ωB97X-D3(BJ) gives the entrance-channel complex of the gas-phase MoH2Cl2 + BH3 → MoH3Cl + BH2Cl exchange reaction (triplet) a B-Cl distance (bond that the reaction forms) of 3.76 Å and a B-Cl Mayer bond order (bond that the reaction forms) of 0.00.
ωB97X-D3(BJ) predicts that the transition state of the gas-phase ligand exchange BCl2CH3 + Al(CH3)3 → BCl(CH3)2 + Al(CH3)2Cl (singlet path) has a B-Cl distance (breaking bond) of 1.83 Å, a B-Cl Mayer bond order (breaking bond) of 1.00, a Al-C distance (breaking bond) of 2.00 Å, a Al-C Mayer bond order (breaking bond) of 0.89, a B-C distance (forming bond) of 2.49 Å and a B-C Mayer bond order (forming bond) of 0.22.
ωB97X-D3(BJ) predicts that the transition state for the gas-phase addition reaction VOCl3 + BCl3 → V(BCl2O)Cl4 (singlet path, step 2 of 2) has a B-Cl distance (bond that the reaction breaks) of 2.28 Å, a B-Cl Mayer bond order (bond that the reaction breaks) of 0.40, a V-Cl distance (bond that the reaction forms) of 2.31 Å, a V-Cl Mayer bond order (bond that the reaction forms) of 0.89, a B-O distance (bond that the reaction forms) of 1.42 Å and a B-O Mayer bond order (bond that the reaction forms) of 0.97.